DFT results

HSE06 gives Sr3CoO6 in C2/m (on the lattice of Ba3CoO6) a largest spin moment on one atom of 1.799 μB.
r2SCAN gives AlIrMgTi in F4̄3m ((001) in-plane biaxial strain of +0.8%) a density of 8.016 g/cm³, a mean distance to the nearest neighbour of 2.697 Å, a shortest distance from Al to its first shell of neighbours of 2.697 Å, a longest distance from Al to its first shell of neighbours of 2.697 Å and a strain normal to the (001) plane of -0.956 %.
PBEsol gives CrO₄Sn in P2₁3 (in the unit cell of WSnO₄) a calculated band gap of 2.10 eV.
rVV10 predicts that P4Se3 in R-3m has a lowest optical phonon at the zone centre (negative if imaginary) of -31.10 cm⁻¹.